perovskite TiYO3 (Pnma, no. 62) by r2SCAN+U -> rms displacement along one axis at 298 K (Y) 0.070 Å, rms displacement along one axis at 298 K (Ti) 0.060 Å, rms displacement along one axis at 298 K (O) 0.078 Å
SnHg2SiP4 (I-4, no. 82), temperature: 600 K by DFT-r2SCAN -> lattice thermal conductivity 0.87 W/(m K), isotopically pure lattice thermal conductivity 0.87 W/(m K), lattice thermal conductivity in 100 nm grains 0.62 W/(m K), lattice thermal diffusivity 0.50 mm²/s, isochoric heat capacity 1.73 MJ/(m³ K), heat capacity weighted anharmonic linewidth percent of frequency 3.5
BiInPd2Hf2 (I-42d, no. 122), free carriers (electrons) by HSE06 + SOC -> Seebeck coefficient at 600 K (doping 1e+18 per cm³) -258 μV/K, Seebeck coefficient at 600 K (doping 1e+19 per cm³) -398 μV/K, Seebeck coefficient at 600 K (doping 1e+20 per cm³) -222 μV/K, Seebeck coefficient at 600 K (doping 1e+21 per cm³) -74 μV/K
CdI2-type MgI2 (P-3m1) by r2SCAN+rVV10 -> rms displacement along one axis at 0 K (Mg) 0.066 Å, rms displacement along one axis at 0 K (I) 0.045 Å
TiHf2Sr3O9 (P-3m1, no. 164), free carriers (electrons) by r2SCAN + SOC -> highest power factor over relaxation time (300 K) 21 ×10¹⁰ W/(m K² s), highest power factor over relaxation time (600 K) 53 ×10¹⁰ W/(m K² s), highest power factor over relaxation time (900 K) 72 ×10¹⁰ W/(m K² s)
MgBeTe2 (Pmn21) by r2SCAN+rVV10 -> nearest neighbours (Be–Te) 2.45 Å, nearest neighbours (Mg–Te) 2.74 Å
FeZnP2O7 (P-1, no. 2) by r2SCAN+U and HSE06 -> electronic permittivity 2.94, ionic permittivity 5.59, refractive index 1.71, birefringence 0.033, reflectance below the gap 0.069, electronic polarisability 11.4 Å³ per formula unit
ScKHBP2O9 (P-1, no. 2) by DFT-r2SCAN -> rms displacement at 298 K (H, a) 0.234 Å, rms displacement at 298 K (H, b) 0.241 Å, rms displacement at 298 K (H, c) 0.157 Å, rms displacement at 298 K (B, a) 0.092 Å, rms displacement at 298 K (B, b) 0.082 Å, rms displacement at 298 K (B, c) 0.081 Å
Ba6TeSe2S3 (C2/m, no. 12), temperature: 600 K by r2SCAN+rVV10 -> cubic forces at classical thermal displacements percent of harmonic 27, four phonon percent of heat carrying phonons scattering 13, tunnelling percent of conductivity 12
monoclinic SiAs (C2/m, no. 12) by r2SCAN+rVV10 (remark: without LO-TO splitting) -> top optical phonon 520 cm-1
YC2 (C2/m, no. 12) by DFT-r2SCAN -> rms displacement along one axis at 298 K (Y) 0.070 Å, rms displacement along one axis at 298 K (C) 0.080 Å
beta-LaSc3(BO3)4 (R32) by DFT-r2SCAN -> largest longitudinal e 0.97 C/m², largest longitudinal d 15.5 pC/N, largest shear d 39.3 pC/N, size of hydrostatic d 0.0 pC/N, largest longitudinal g 94.4 mV m/N, largest thickness coupling k2 2.6 %
RuO2F (Pnna, no. 52), temperature: 600 K by DFT-r2SCAN -> median speed (heat carriers along the best direction) 2.5 km/s, median lifetime (heat carriers along the best direction) 6.5 ps
GaIr2Ta2Sb (I-42d, no. 122), temperature: 600 K by DFT-r2SCAN -> frequency below which heat is carried in 100 nm grains (50%) 83 cm-1, frequency below which heat is carried in 100 nm grains (90%) 144 cm-1
Pr3Sb5O12 (I-43m, no. 217) by DFT-r2SCAN -> isochoric specific heat at 298 K 0.333 J/(g K)
diamond cubic Si (Fd-3m, no. 227), hole transport by HSE06 + SOC -> Seebeck coefficient at 900 K (doping 1e+18 per cm³) 632 μV/K, Seebeck coefficient at 900 K (doping 1e+19 per cm³) 457 μV/K, Seebeck coefficient at 900 K (doping 1e+20 per cm³) 263 μV/K, Seebeck coefficient at 900 K (doping 1e+21 per cm³) 99 μV/K
Zr3Mn2Se8 (C2/m, no. 12) by r2SCAN+rVV10 and PBEsol+U -> static permittivity 36.2
Zn2CdMgO4 (I-42m, no. 121) by DFT-r2SCAN -> elastic constant (C11) 160 GPa, elastic constant (C12) 123 GPa, elastic constant (C13) 120 GPa, elastic constant (C33) 144 GPa, elastic constant (C44) 55.9 GPa, elastic constant (C66) 59.0 GPa
sulvanite NbCu3Se4 (P-43m, no. 215), temperature: 600 K by DFT-r2SCAN -> lattice thermal conductivity 2.5 W/(m K), isotopically pure lattice thermal conductivity 2.5 W/(m K), lattice thermal conductivity in 100 nm grains 1.6 W/(m K), lattice thermal diffusivity 1.4 mm²/s, isochoric heat capacity 1.80 MJ/(m³ K), heat capacity weighted anharmonic linewidth percent of frequency 4.8
SnGa4O8 (C2/m, no. 12), temperature: 600 K by DFT-r2SCAN -> median speed (heat carriers along the best direction) 2.7 km/s, median lifetime (heat carriers along the best direction) 3.6 ps
AlGa7As8 (F-43m, no. 216), temperature: 600 K by DFT-r2SCAN -> lattice thermal conductivity 15 W/(m K), isotopically pure lattice thermal conductivity 15 W/(m K), lattice thermal conductivity in 100 nm grains 7.2 W/(m K), lattice thermal diffusivity 8.4 mm²/s, isochoric heat capacity 1.78 MJ/(m³ K), heat capacity weighted anharmonic linewidth percent of frequency 1.0
MnAsSe4 (C2/m, no. 12) by r2SCAN+rVV10 (remark: without LO-TO splitting) -> top optical phonon 297 cm-1
α-ZrSi (Pnma, no. 62) by DFT-r2SCAN -> rms displacement along one axis at 298 K (Zr) 0.058 Å, rms displacement along one axis at 298 K (Si) 0.064 Å
ZnZr2 (I4/mmm, no. 139), Zr 3d5/2 core-level photoemission by DFT-HSE06 -> binding energy from the Fermi level 178.01 eV
HgZn3O4 (Pmn21), electrons by r2SCAN + SOC (remark: The undoped crystal's own electrons and holes change the coefficient by 10 μV/K or more up to 10¹⁸ per cm³ at 300 K, up to 10¹⁹ at 600 K and up to 10¹⁹ at 900 K, and the second set's often at heavier doping and lower temperature too. Those values hang on the gap, and on giving electrons and holes the same relaxation time. r2SCAN usually makes a gap too narrow. HSE06 gives these bands a gap of 1.22 eV) -> Seebeck coefficient at 600 K (doping 1e+18 per cm³) -109 μV/K, Seebeck coefficient at 600 K (doping 1e+19 per cm³) -107 μV/K, Seebeck coefficient at 600 K (doping 1e+20 per cm³) -52 μV/K
ScSi2 (I4_1/amd, no. 141) by DFT-r2SCAN -> plasma energy 4.8 eV, root mean square Fermi speed 0.60 ×10⁶ m/s, coupling weighted logarithmic mean phonon energy 25 meV, coupling weighted root mean square phonon energy 29 meV, lambda times mean square phonon energy 420 meV², phonon energy below which half of lambda lies 27 meV
α-Bi2O2(SeO3) (Aem2) by r2SCAN+rVV10 -> highest mode slope 3.7 cm-1/GPa, highest mode Gruneisen parameter 0.22, least Gruneisen parameter of modes from 50 cm-1 -1.4, bulk modulus 50 GPa
GaCaF5 (C2/c, no. 15) by DFT-r2SCAN -> energy of formation -3.48 eV/atom
Ca3As2P (P-62m), holes by r2SCAN + SOC (remark: The undoped crystal's own electrons and holes change the coefficient by 10 μV/K or more up to 10¹⁹ per cm³ at 300 K, up to 10²⁰ at 600 K and up to 10²⁰ at 900 K, and the second set's often at heavier doping and lower temperature too. Those values, of which some even have their sign reversed, hang on the gap, and on giving electrons and holes the same relaxation time. r2SCAN usually makes a gap too narrow. HSE06 gives these bands a gap of 0.37 eV) -> Seebeck coefficient at 600 K (doping 1e+18 per cm³) -164 μV/K, Seebeck coefficient at 600 K (doping 1e+19 per cm³) -108 μV/K, Seebeck coefficient at 600 K (doping 1e+20 per cm³) 134 μV/K, Seebeck coefficient at 600 K (doping 1e+21 per cm³) 57 μV/K
pavonite (Bi3AgS5), free carriers (electrons) by r2SCAN + SOC (remark: The undoped crystal's own electrons and holes change the coefficient by 10 μV/K or more up to 10¹⁹ per cm³ at 600 K and up to 10¹⁹ at 900 K, and the second set's often at heavier doping and lower temperature too. Those values hang on the gap, and on giving electrons and holes the same relaxation time. r2SCAN usually makes a gap too narrow. HSE06 gives these bands a gap of 0.64 eV) -> highest power factor over relaxation time (300 K) 4.1 ×10¹⁰ W/(m K² s), highest power factor over relaxation time (600 K) 10 ×10¹⁰ W/(m K² s), highest power factor over relaxation time (900 K) 15 ×10¹⁰ W/(m K² s)
Al3Ho (Pm-3m, no. 221), hole transport by DFT-HSE06 -> highest power factor over relaxation time (300 K) 0.012 ×10¹⁰ W/(m K² s), highest power factor over relaxation time (600 K) 0.0032 ×10¹⁰ W/(m K² s)
Ca3SbP (Pmmn, no. 59) by r2SCAN and r2SCAN+rVV10 -> highest polar longitudinal frequency 317 cm-1